With PBEsol+DMFT, we obtain for tetragonal Pd9AuSn2 (space group #123) a max. long-lived d moment (PM state) of 0.042 μ_B, a highest instantaneous on-site magnetic moment of the d electrons of 0.678 μ_B and a quasi-particle mass in units of the bare band mass of 1.048.
With PBEsol+DMFT, we obtain for monoclinic FeSi (space group #14) (-0.8% uniaxial strain along [100]) a max. long-lived d moment (PM state) of 0.439 μ_B, a highest instantaneous on-site magnetic moment of the d electrons of 1.677 μ_B and a quasi-particle mass in units of the bare band mass of 1.565.
Calculations on rhombohedral IrCo2NiGa4 (space group #166) with PBEsol+DMFT yield a max. long-lived d moment (PM state) of 0.435 μ_B, a highest instantaneous on-site magnetic moment of the d electrons of 1.417 μ_B and a quasi-particle mass in units of the bare band mass of 1.632.
Calculations on orthorhombic CaRhFeAsP (space group #44) (+2.25% shear strain between [010] and [001]) with PBEsol+DMFT yield a max. long-lived d moment (PM state) of 0.342 μ_B, a highest instantaneous on-site magnetic moment of the d electrons of 1.771 μ_B and a quasi-particle mass in units of the bare band mass of 1.284.
With PBEsol+DMFT, we obtain for trigonal Ti3VAl2N2 (space group #164) (P-3m1 order with 0% unlike pairs) a max. long-lived d moment (PM state) of 0.185 μ_B, a highest instantaneous on-site magnetic moment of the d electrons of 1.854 μ_B and a quasi-particle mass in units of the bare band mass of 1.201.
With PBEsol+DMFT, we obtain for hexagonal NiS2 (space group #186) (-3.6% uniaxial strain along [11-20]) a max. long-lived d moment (PM state) of 0.045 μ_B, a highest instantaneous on-site magnetic moment of the d electrons of 1.110 μ_B and a quasi-particle mass in units of the bare band mass of 1.096.
With PBEsol+DMFT, we obtain for Rh4Ni (space group R-3m) a max. long-lived d moment (PM state) of 0.288 μ_B, a highest instantaneous on-site magnetic moment of the d electrons of 1.311 μ_B and a quasi-particle mass in units of the bare band mass of 1.433.
Calculations on orthorhombic MnFe (space group #65) (-2.4% biaxial strain in the (010) plane) with PBEsol+DMFT yield a max. long-lived d moment (PM state) of 0.693 μ_B, a highest instantaneous on-site magnetic moment of the d electrons of 2.148 μ_B and a quasi-particle mass in units of the bare band mass of 1.840.
With PBEsol+DMFT, we obtain for trigonal Sr2LaFe3O9 (space group #164) (+0.5% biaxial strain in the (0001) plane) a max. long-lived d moment (PM state) of 3.989 μ_B and a highest instantaneous on-site magnetic moment of the d electrons of 4.116 μ_B.
Calculations on orthorhombic ScPd (space group #65) with PBEsol+DMFT (remark: doubtful: differences from other cells or methods may come from unequal k-meshes, smearings or other settings) yield a max. long-lived d moment (PM state) of 0.000 μ_B, a highest instantaneous on-site magnetic moment of the d electrons of 0.739 μ_B and a quasi-particle mass in units of the bare band mass of 1.007.
With PBEsol+DMFT, we obtain for monoclinic Hf3VO8 (space group #6) a max. long-lived d moment (PM state) of 0.984 μ_B and a highest instantaneous on-site magnetic moment of the d electrons of 1.552 μ_B.
With PBEsol+DMFT, we obtain for V5Co6Si (space group Cmmm) a max. long-lived d moment (PM state) of 0.716 μ_B, a highest instantaneous on-site magnetic moment of the d electrons of 1.983 μ_B and a quasi-particle mass in units of the bare band mass of 2.027.
With PBEsol+DMFT, we obtain for tetragonal Ru2Co2Ag (space group #107) (on the lattice of Ru2Co2Cu) a max. long-lived d moment (PM state) of 0.404 μ_B, a highest instantaneous on-site magnetic moment of the d electrons of 1.557 μ_B and a quasi-particle mass in units of the bare band mass of 1.509.
With PBEsol+DMFT, we obtain for CaVSe3 (space group Pnma) a max. long-lived d moment (PM state) of 1.158 μ_B, a highest instantaneous on-site magnetic moment of the d electrons of 2.066 μ_B and a quasi-particle mass in units of the bare band mass of 2.142.
With PBEsol+DMFT, we obtain for orthorhombic Mn2Fe3Ga3 (space group #47) a max. long-lived d moment (PM state) of 2.799 μ_B and a highest instantaneous on-site magnetic moment of the d electrons of 3.154 μ_B.
With PBEsol+DMFT, we obtain for Ta2VO6 (space group P42/mnm) (remark: not the ground state) a max. long-lived d moment (PM state) of 2.896 μ_B and a highest instantaneous on-site magnetic moment of the d electrons of 2.997 μ_B.